Ga-on-Hf substitutional defect near the amorphous HfO2/amorphous InGa3Zn2O8 heterointerface, a-HfO2 side, 1.5 Å from interface 2, site with 6 O nearest neighbors / r²SCAN (remark: one site in one model; a metastable level in HSE06; includes a wider rearrangement of the stack; involves a charge at which the stack's own anions bond to each other; the same calculation in HSE06 missed its lab check) / +1/0 CTL referenced to the VBM of amorphous InGa3Zn2O8 0.31 eV
oxygen vacancy (V_O) close to the interface between amorphous Al2O3 and amorphous InGa3Zn2O8, within non-crystalline Al2O3, 0.7 Å from interface no. 1 / r²SCAN (remark: one site in one model; one charge is only metastable; a lower state of another sort isn't counted; a lower structure may be missing; the same calculation in HSE06 missed its lab check) / +2/+1 CTL referenced to the VBM of amorphous InGa3Zn2O8 3.64 eV / +2/0 CTL referenced to the VBM of amorphous InGa3Zn2O8 3.09 eV